Calculated properties

compound  system  theory  remark  result
the reaction 2 Ni(tmeda)Cl2(g) + 4 SiHCl3(g) → Ni2Si(s) + 2 tmeda(g) + 3 SiCl4(g) + 4 HCl(g)  tmeda: tetramethylethylenediamine  rev-vdW-DF2  this method missed its lab check, putting depositions too far uphill  reaction energy (electronic) -0.33 eV; Gibbs free energy of reaction at 200 °C and 1 bar partial pressure of each gas -2.61 eV; Gibbs free energy of reaction at 300 °C and 1 bar partial pressure of each gas -3.03 eV; Gibbs free energy of reaction at 400 °C and 1 bar partial pressure of each gas -3.45 eV
a-Al$_{2}$O$_{3}$ with a surface OH coverage of 7.2 per nm²  MoO2Cl2 adsorbed on a full inhibitor layer of butylphosphonic acid (bound by BuPO3H2 + OH* → PC4H10O3* + H2O; 5.4 per nm²), less one molecule per cell,, 1.11 nm² cell  rev-vdW-DF2//r2SCAN+rVV10  not checked against measurements; includes a rearrangement of the surface; one patch of a glass that a learned potential made; the reference layer relaxed to a lower form; the slab has a lower form  adsorption energy of the intact molecule, negative when bound -0.90 eV
gallium zinc oxide (amorphous, 1 Ga per 2 Zn)  Zn atom (bonded to 5 O at 1.94 to 2.15 Å), defect-free, quenched sample 2  r2SCAN with semicore states  such values missed their lab check; a learned potential made the glass  ⁶⁷Zn NQCC (C_Q) -16.7 MHz
2H-WS$_{2}$  Fe at the W position (Fe$_{W}$)  DD-RSH-CAM  -  shortest Fe–S separation, defect charge 0 2.42 Å; magnitude of the Fe displacement from its lattice site for defect charge 0 0.02 Å; shortest Fe–S separation, defect charge -1 2.42 Å; magnitude of the Fe displacement from its lattice site for defect charge -1 0.05 Å; shortest Fe–S separation, defect charge -2 2.40 Å; magnitude of the Fe displacement from its lattice site for defect charge -2 0.04 Å